| crystal | symmetry | case | functional | result |
|---|---|---|---|---|
| ScYO3 | Ibca, orthorhombic | chlorine interstitial | the study of a defect (r2SCAN, against HSE06's band edges, with one trapped carrier's self-interaction removed) | defect formation energy E_f (EF at midgap, most favorable chemical potentials) 2.76 eV; interstitial formation energy at mid-gap (elemental reference) 1.56 eV |
| Mg4Se3S | R3m, rhombohedral | nitrogen interstitial | the study of a defect (r2SCAN+rVV10, against HSE06's band edges) | defect formation energy E_f (EF at midgap, most favorable chemical potentials) 3.91 eV; interstitial formation energy at mid-gap (elemental reference) 2.88 eV |
| LuTaO4 | P2/c | interstitial O | the study of a defect (r2SCAN, against HSE06's band edges) | defect formation energy E_f (EF at midgap, most favorable chemical potentials) 2.08 eV; interstitial formation energy at mid-gap (elemental reference) 0.98 eV |
| CaSr3O4 | Pm-3m, cubic | sodium interstitial | the study of a defect (r2SCAN, against HSE06's band edges) | defect formation energy E_f (EF at midgap, most favorable chemical potentials) 1.91 eV; interstitial formation energy at mid-gap (elemental reference) 1.91 eV |
| SiO2 | Ibam, orthorhombic | bismuth incorporated on the silicon sublattice | the study of a defect (r2SCAN, against HSE06's band edges, with one trapped carrier's self-interaction removed) | defect formation energy E_f (EF at midgap, most favorable chemical potentials) 2.52 eV |
| SnGe7Te8 | R3m, rhombohedral | iron interstitial | the study of a defect (r2SCAN+rVV10, against HSE06's band edges) | defect formation energy E_f (EF at midgap, most favorable chemical potentials) 1.98 eV; interstitial formation energy at mid-gap (elemental reference) 1.87 eV |
| GeO | P212121, orthorhombic | hydrogen interstitial | the study of a defect (r2SCAN, against HSE06's band edges) | defect formation energy E_f (EF at midgap, most favorable chemical potentials) 1.52 eV |
| Sc2Se2S | C2/m, monoclinic | oxygen interstitial | the study of a defect (r2SCAN, against HSE06's band edges) | defect formation energy E_f (EF at midgap, most favorable chemical potentials) 1.97 eV; interstitial formation energy at mid-gap (elemental reference) -1.26 eV |
| orthorhombic SiSe2 | - | phosphorus incorporated on the silicon sublattice | the study of a defect (r2SCAN+rVV10, against HSE06's band edges) | defect formation energy E_f (EF at midgap, most favorable chemical potentials) 0.90 eV |
| β-Ga2O3 | C2/m, monoclinic | gold incorporated on the gallium sublattice | the study of a defect (r2SCAN, against HSE06's band edges) | defect formation energy E_f (EF at midgap, most favorable chemical potentials) 3.09 eV |
| X2-Sc2SiO5 | C2/c | interstitial Fe | the study of a defect (r2SCAN, against HSE06's band edges) | defect formation energy E_f (EF at midgap, most favorable chemical potentials) 2.10 eV; interstitial formation energy at mid-gap (elemental reference) 2.10 eV |
| Al3InN4 | Cm, monoclinic | vanadium incorporated on the indium sublattice | the study of a defect (r2SCAN, against HSE06's band edges) | defect formation energy E_f (EF at midgap, most favorable chemical potentials) 0.16 eV |